First-principles data

Task: estimate the r2SCAN meta-GGA result for Sr$_{6}$Ge$_{5}$N$_{2}$ in Pmmn.
Answer: volumetric mass density 4.62 g cm⁻³, energy relative to competing phases -8 meV/atom, cohesive energy 3.83 eV per atom and electronic density of states at the Fermi level N(E$_{F}$) 0.11 per eV per atom

Q: What does r2SCAN+rVV10 give for Er2CoSn6 in Cmmm?
A: The volumetric mass density is 8.77 g cm⁻³, the energy relative to competing phases is 16 meV/atom and the electronic density of states at the Fermi level N(E$_{F}$) is 0.38 per eV per atom.

Task: estimate the r2SCAN meta-GGA result for Ni$_{6}$Ca$_{2}$SiC in R$\bar{3}$m.
Answer: volumetric mass density 5.77 g cm⁻³, energy relative to competing phases 18 meV/atom, cohesive energy 4.74 eV per atom and electronic density of states at the Fermi level N(E$_{F}$) 0.41 per eV per atom

Task: estimate the r2SCAN+rVV10 result for ordered Sn$_{0.5}$Ge$_{0.5}$Te in R3m (no spin).
Answer: volumetric mass density 6.28 g cm⁻³ and cohesive energy 3.28 eV per atom

Q: What does r2SCAN meta-GGA give for inverse spinel zinc orthostannate in Imma?
A: The volumetric mass density is 6.42 g cm⁻³, the energy relative to competing phases is 19 meV/atom and the cohesive energy is 4.23 eV per atom.
Experimentally, Zn2SnO4 (spinel, Fd-3m) has a density of 6.393 g/cm³ (X-ray density).

Q: What does r2SCAN meta-GGA give for Ag$_{5}$Ba$_{6}$ in Immm?
A: The volumetric mass density is 5.56 g cm⁻³, the energy relative to competing phases is 38 meV/atom, the cohesive energy is 2.62 eV per atom and the electronic density of states at the Fermi level N(E$_{F}$) is 0.94 per eV per atom.

Task: estimate the r2SCAN meta-GGA result for HfY$_{4}$N$_{5}$ in I4.
Answer: volumetric mass density 7.22 g cm⁻³, energy relative to competing phases 12 meV/atom, cohesive energy 6.65 eV per atom and electronic density of states at the Fermi level N(E$_{F}$) 0.14 per eV per atom

Task: estimate the r2SCAN+rVV10 result for Zn2InPN4 in Pc.
Answer: volumetric mass density 6.01 g cm⁻³, energy relative to competing phases 12 meV/atom and cohesive energy 4.09 eV per atom